Computed values

We ran r²SCAN on orthorhombic rubidium copper palladium fluoride (RbCuPdF$_{5}$) (Pnma) and found that its energy above the convex hull is 11 meV per atom, its cohesive energy E$_{c}$ is 3.66 eV/atom and its ρ is 4.82 g/cc. We ran r2SCAN+rVV10 on 2H-niobium diselenide (P6$_{3}$/mmc) and found that its real part of the dielectric function at 633 nm is 11 and its ε″(633 nm) is 5.8. When triclinic (C$_{4}$H$_{4}$N$_{2}$)(C$_{2}$I$_{2}$F$_{4}$) (P$\bar{1}$) is calculated with r2SCAN+rVV10, the shear modulus G is 6.1 GPa, the Young's modulus is 15.7 GPa, the Poisson's ratio (μ) is 0.29, the ρ is 2.84 g/cc, the bulk modulus of elasticity is 10.3 GPa and the universal elastic anisotropy index is 5.5. When KUO3I (P21/m) is calculated with r²SCAN, the theoretical E$_{gap}$ is 1.5 eV.